Computed values

Compound & Space group & System & Functional & Result \\
\hline
BiSb3Te6 & Cm & +1% biaxial strain in the (001) plane & PBE+D3(BJ) & energy relative to the unstrained cell 0.916 meV/atom; mean in-plane stress, positive in tension 0.444 GPa \\
orthorhombic GeSi$_{2}$O$_{6}$ & #21 & uniaxial strain ε = +1.6% along [100] & MACE-MPA-0 (machine-learned potential) & energy relative to the unstrained cell 1.493 meV/atom; uniaxial stress, positive in tension 2.035 GPa \\
tetragonal ordered Ge$_{0.9}$Si$_{0.1}$ & #119 & (001) in-plane biaxial strain of -2.4% & DFT (PBEsol) & energy relative to the unstrained cell 11.62 meV/atom; mean in-plane stress, positive in tension -3.452 GPa \\
Cd4Se2STe & Pmm2 & -1.5% uniaxial strain along [100] & Stillinger-Weber (force field) & energy relative to the unstrained cell 1.456 meV/atom; uniaxial stress, positive in tension -1.094 GPa \\
trigonal ordered Sn$_{0.0625}$Ge$_{0.5625}$Si$_{0.375}$ & #156 & +1% [0001] uniaxial strain, lateral dimensions fixed & PET-MAD-S 1.6 (machine-learned potential) & energy relative to the unstrained cell 1.209 meV/atom; uniaxial stress, positive in tension 1.594 GPa \\
hexagonal MnRuAs & #189 & (0001) in-plane biaxial strain of +3% & SevenNet-l3i5 (machine-learned potential) & energy relative to the unstrained cell 15.55 meV/atom; mean in-plane stress, positive in tension 5.673 GPa \\
tetragonal Na$_{2}$Zn$_{2}$CSe & #99 & uniaxial strain ε = -1.2% along [001] & DFT (PBEsol) & energy relative to the unstrained cell 0.571 meV/atom; uniaxial stress, positive in tension -0.433 GPa \\
rhombohedral PbSnI$_{6}$ & #146 & uniaxial strain ε = -0.8% along [11-20] & MACE-MPA-0+D3(BJ) (machine-learned potential) & energy relative to the unstrained cell 0.106 meV/atom; uniaxial stress, positive in tension -0.102 GPa \\